Calculated properties

| crystal | space group | system | functional | remark | result |
|---|---|---|---|---|---|
| Sr3PCl3 | Pm-3m | - | DFT-PBEsol | - | C44 16.24 GPa; VRH Poisson's ratio 0.238; polycrystalline longitudinal sound velocity 4.671 km s⁻¹; aggregate shear-wave velocity V_S 2.737 km s⁻¹; θ_D^el 290.4 K |
| BaHgIn3 | I-4m2, #119 | - | MACE-MPA-0 (machine-learned potential) | without LO-TO splitting | maximum zone-center phonon frequency (no LO-TO splitting) 143 cm⁻¹ |
| Ca6Al2N | C2/m, #12 | - | WC | - | D(E) averaged from about 0.2 eV below to about 0.2 eV above E_F 1.102 states/eV per atom |
| Pb3Si5 | I-42m, #121 | on the lattice of Sn3Si5 | DFT-r2SCAN | without LO-TO splitting | maximum zone-center phonon frequency (no LO-TO splitting) 481 cm⁻¹ |
| Si2Ge3C | Imm2, #44 | +1.5% shear strain between [010] and [100] | TPSS | - | D(E) averaged from about 0.2 eV below to about 0.2 eV above E_F 0.039 states/eV per atom |
| TlPS3 | Immm, #71 | - | DFT-PBEsol | - | calculated direct gap E_g,dir 1.525 eV |
| HfTi4Mn | C2/m, #12 | -2.4% biaxial strain in the (001) plane | MACE-MPA-0 (machine-learned potential) | - | lowest zone-centre optic mode frequency (negative when imaginary) 96.96 cm⁻¹ |
| Nb2Mo2SSe7 | P3m1, #156 | - | r2SCAN+rVV10 | - | average volume per atom 21.1 Å³/atom |
| VTeCl | C2/m, #12 | - | rVV10 | - | lowest zone-centre optic mode frequency (negative when imaginary) 78.48 cm⁻¹ |
| Hf2Sn | Cmmm, #65 | +2% biaxial strain in the (100) plane | PET-OMat-S (machine-learned potential) | without LO-TO splitting | maximum zone-center phonon frequency (no LO-TO splitting) 163 cm⁻¹ |
| B1 HfN | - | +1.8% shear strain between [001] and [110] | PET-OMAD-S (machine-learned potential) | without LO-TO splitting | maximum zone-center phonon frequency (no LO-TO splitting) 522 cm⁻¹ |
| TaTi3Si4 | Pmm2, #25 | - | DFT (LDA) | doubtful: it includes the strain energy of another functional's geometry | E_f -0.51 eV/atom |
| AgHf2Ti | P4/mmm, #123 | - | RPA@r2SCAN | - | E_f -0.01 eV/atom |
| Zr4CuZn | P4/mmm, #123 | on the lattice of Ti4CuZn | DFT-r2SCAN | - | lowest zone-centre optic mode frequency (negative when imaginary) 87.02 cm⁻¹ |
| LiCd2AlO4 | I-42m | on the lattice of LiZn2AlO4 | TASK | - | calculated direct gap E_g,dir 2.877 eV |
| In2AlPSb2 | Cm | - | DFT-PBEsol | doubtful: the gap is so narrow that the bands may be inverted | hole effective mass m_h* harmonically averaged over directions 0.063 mₑ |
| K3RbAu2P2 | Pm, #6 | - | DFT (LDA) | - | CBM effective mass 0.24 mₑ |
| Ti2VMoC4 | R3m, #160 | - | DFT-PBEsol | - | C33 530.5 GPa; C44 221.8 GPa; VRH Poisson's ratio 0.228; polycrystalline longitudinal sound velocity 9.585 km s⁻¹; aggregate shear-wave velocity V_S 5.687 km s⁻¹; θ_D^el 880.9 K |
| Na2Cu2SeTe | P-6m2, #187 | - | PET-MAD-S 1.6 (machine-learned potential) | - | K_0 41 GPa |
| Li2BaAsP | I4mm | - | DFT-HSE06 | - | calculated direct gap E_g,dir 1.041 eV |
| rock salt LaS | Fm-3m, #225 | - | DFT-PBEsol | - | D(E) averaged from about 0.4 eV below to about 0.4 eV above E_F 0.527 states/eV per atom; max. Γ phonon freq. (computed cell) 267.9 cm⁻¹ |
| CoPd7 | I4/mmm | - | DFT-PBEsol | - | lowest zone-centre optic mode frequency (negative when imaginary) 108.2 cm⁻¹ |
| Mg2Hg2Se3Te | P3m1, #156 | +2% biaxial strain in the (0001) plane | HSEsol | - | calculated band gap E_g 0.77 eV |
| BaSrPt2Ge6 | Amm2, #38 | - | PET-OMat-S (machine-learned potential) | - | average volume per atom 21.7 Å³/atom |